Calculated properties

When indium(III) arsenide [F$\bar{4}$3m, #216] (pulled along [100] under a steady isostatic pressure of 4 GPa, otherwise free to deform, stress and strain zeroed after pressurization) is calculated with DFT (r2SCAN), the stiffness of the softest long-wavelength acoustic wave (at 17.5% tensile strain) is 2.8 GPa.